SG4 predicts that GaHfRh2 (space group Immm) has a V/N of 15.0 Å³/atom.
HSE06 hybrid DFT gives C3Mg2 (space group C2/m) (uniaxially strained by +2.4% along [001]) a calculated electronic band gap of 2.05 eV.